Calculated properties

Ca2Ru2As2N (space group C2/m); r²SCAN; CIELAB lightness 75; redness (a*) -3; CIELAB yellow-blue coordinate b* 6; CIELAB chroma C* 7
AgHg3Cl8 (space group P-1); r²SCAN+rVV10; E above hull 18 meV atom⁻¹; crystal binding energy relative to isolated atoms 2.08 eV/atom; crystal density 5.33 g cm⁻³; formation energy E_f calculated with spin–orbit coupling (SOC) -0.753 eV/atom
Y3GaS (space group P21/m); r²SCAN+rVV10; mean Y Bader volume 20.4 Å³; mean Ga Bader volume 38.4 Å³; mean S Bader volume 27.8 Å³
ThCo2As2 (space group P4/nmm); r²SCAN; Fermi-level density of states 0.32 per eV per atom